formula, space group, system, functional, remark, result
the reaction MoCl5(g) + 9/4 Si2H6(g) → MoSi2(s) + 5/2 SiCl2(g) + 27/4 H2(g), -, -, RPBE//rev-vdW-DF2, "this method missed its lab check, putting depositions too far uphill", ΔE_rxn (electronic) -1.39 eV; reaction free energy at 200 °C with each gas at 1 bar -4.98 eV; reaction free energy at 300 °C with each gas at 1 bar -5.65 eV; reaction free energy at 400 °C with each gas at 1 bar -6.33 eV
alpha-gallium oxide, -, "Si interstitial, N_defect = 1e20 cm^-3, charge state +4, free-carrier scattering omitted", r2SCAN + T-matrix and Boltzmann transport, this method missed its lab check on dopants that give free carriers; the defect's scattering is probably a little low, in-plane (⊥ c) lattice thermal conductivity at room temperature 11.5 W m-1 K-1; c-axis lattice thermal conductivity κL at room temperature 12.4 W m-1 K-1
Rh_Al defect in the topmost plane of the Al-terminated (110) surface of Al3Ti, -, -, rev-vdW-DF2, this method missed its lab check on pure metals, "substitution energy E_sub (Rh on the Al site, elemental solid reference states) -0.11 eV; E_segr from a like site at 5.4 Å depth to this site (negative if exothermic) 0.15 eV"
an O vacancy in amorphous In-Ga-Sn-Zn oxide (In:Ga:Sn:Zn = 2:1:1:2), -, "24 sampled sites that can trap electrons, Fermi level at the conduction band minimum", DD-PBE0, a learned potential made the glass; not checked against measurements, fraction of sites where charge state +2 has the lowest formation energy 58 %; fraction of sites where charge state 0 has the lowest formation energy 42 %
ZnTe, F-43m, "in shear on (111) along [1-10], other stresses relaxed", r²SCAN, -, interatomic distance of the most elongated Zn-Te neighbor pair at 0% applied shear strain 2.648 Å; interatomic distance of the most elongated Zn-Te neighbor pair at 1.4% applied shear strain 2.648 Å; interatomic distance of the most elongated Zn-Te neighbor pair at 3.5% applied shear strain 2.650 Å; interatomic distance of the most elongated Zn-Te neighbor pair at 7% applied shear strain 2.654 Å; interatomic distance of the most elongated Zn-Te neighbor pair at 10.5% applied shear strain 2.660 Å; interatomic distance of the most elongated Zn-Te neighbor pair at 14% applied shear strain 2.669 Å
the reaction MoCl4* → MoCl3* + Cl* on Si-terminated Mo3Si(110) precovered with 8.9 Si per nm², -, 1.35 nm² cell, harmonic transition-state theory on optB88-vdW//rev-vdW-DF2, "the same calculation in rev-vdW-DF2 missed its lab check on clean surfaces' barriers; no saddle was found on the path; may be too fast, as any rise to the separated fragments isn't counted", log10 of the forward rate constant in s⁻¹ at 200 °C 13.0; log10 of the forward rate constant in s⁻¹ at 300 °C 13.1; log10 of the forward rate constant in s⁻¹ at 400 °C 13.1; log10 of the fraction of gas-phase collisions with the surface that lead to reaction at 300 °C 0.0
β-ZrF4(100) slab with one ZrF4 unit added, -, "reaction Zr(tfac)* + F* + Htfac(g) → Zr(tfac)2* + HF(g) (tfac = trifluoroacetylacetonate) at the added Zr atom (originally bonded to 6 F), A = 1.54 nm² per surface cell", r2SCAN+rVV10, not checked against measurements, energy change on ligand uptake -0.44 eV
clean GaN(10-10), -, "Ru atom (in O4Ru; bonded to 4 O, and to N of the surface) of reacted RuO4 (split into O3Ru (on Ga and N) and O (on Ga)), adsorbate coverage of 1.01 per nm²", r2SCAN ΔSCF on r2SCAN+rVV10 geometries, "its lab check passed, but had no case like this; its calibration, in a metal, may not carry over; other products may be lower; less sure, as electrons probably drifted into a level that the hole pulls down; functionals disagree widely; less sure for a transition metal in a compound", "EB(Ru 3d5/2) (adsorbate-free surface E_vac = 0, calibrated to one experimental line) 289.09 eV"